First-principles data

At the r2SCAN+rVV10//rev-vdW-DF2 level, N2O on PF3/Mo(110) at a precoverage of 3.6 PF3/nm² (cell cross-section 1.12 nm^2) (remark: the same calculation in rev-vdW-DF2 missed its lab check on clean surfaces; an adsorbed state may be short-lived; only a state on top of the layer, and a chemisorbed one may have been missed; it may split as it lands) shows an adsorption energy (negative if bound) of -0.13 eV.